Simulation summary

compound, space group, method, DOS at the Fermi level [per eV per atom]
Ba13Ca2, P-1, r²SCAN, 0.94